Computed values

- Ga6Ge5 (space group R-3c), Pb_Ga defect, 1 in every 36 substituted: r2SCAN+SOC (remark: doubtful: it includes the strain energy of another functional's geometry) substitution energy E_sub 1.19 eV
- Y3Au2Ga (space group P4/mmm): GGA-PBEsol C33 119.2 GPa, C44 40.81 GPa, ν_VRH 0.322, longitudinal wave velocity of the polycrystalline aggregate 3.834 km/s, speed of sound (shear waves, polycrystal) 1.966 km/s, θ_D from the mean sound velocity 233.0 K
- Ga2TeSe (space group P3m1): PET-OMat-S+D3(BJ) (machine-learned potential) (remark: without LO-TO splitting) highest phonon wavenumber at q = 0 (without LO–TO splitting) 285 1/cm
- tetragonal spinel V2ZnO4, Na_V defect, 1 in every 8 substituted: r²SCAN (remark: not the ground state) near-Fermi-level density of states (DOS, window half-width ≈ 0.4 eV) 0.337 states/eV per atom, degree of spin polarisation around E_F 99.96 %, net spin magnetic moment per cell 12 μB, maximum atom-resolved spin moment 1.558 μB